initially bare Mo(110), then modified (added Cl: 3.6 per nm²), recoil ejection of MoCl from the surface, kick along the outward normal to the group MoCl as a whole with ligands that it shared with its neighbours, which has 10 Mo-Mo and 2 Cl-Mo bonds to the surface and whose Mo lies 1.92 Å below the highest atom, 0.84 nm² cell at 0 K, one trajectory after a recoil of 9.604 eV; r²SCAN molecular dynamics; force on MoCl at 146.63 fs (positive back toward the surface): 1.20 eV/Å; force on MoCl at 186.82 fs (positive back toward the surface): 0.60 eV/Å; force on MoCl at 235.14 fs (positive back toward the surface): 0.27 eV/Å